According to r2SCAN+D4, Pt2S3 in Cmmm has a volume of 18.3 A^3/atom.